LuAg2 (I4/mmm): theory against experiment

Lattice constant c
- calculated, r²SCAN0: 9.172 Å
- calculated, HSE06: 9.195 Å
- calculated, LAK: 9.42 Å
- calculated, r2SCAN: 9.113 Å
- calculated, PBE0: 9.267 Å
- calculated, r²SCAN+D3: 9.062 Å
- calculated, LDA: 8.878 Å
- calculated, SCAN: 9.036 Å
- calculated, PBE: 9.183 Å
- calculated, AM05: 9.055 Å
- calculated, PBEsol: 9.02 Å
- calculated, HSEsol: 9.092 Å
- calculated, rVV10: 9.231 Å
- calculated, revPBE+D3: 9.052 Å
- experiment: 9.113 Å (MoSi2 type)

Lattice constant a
- calculated, LDA: 3.558 Å
- calculated, r²SCAN+D4: 3.62 Å
- calculated, r2SCAN: 3.633 Å
- calculated, SCAN: 3.611 Å
- calculated, BLYP: 3.766 Å
- calculated, LAK: 3.713 Å
- calculated, optB88-vdW: 3.662 Å
- calculated, r²SCANh: 3.627 Å
- calculated, HSE06: 3.656 Å
- calculated, PBEsol: 3.602 Å
- calculated, PBE0: 3.652 Å
- calculated, PBE: 3.676 Å
- calculated, BEEF-vdW: 3.707 Å
- calculated, vdW-DF2: 3.8 Å
- experiment: 3.628 Å (MoSi2 type)